Calculated properties

[LDA] Cd₂Zn₂RhY (space group Imm2): calculated band gap = 0.19 eV
[HSE] Ag₃Au₈ (100) (space group C2/m), 4.4 Å film (remark: doubtful): work function = 4.96 eV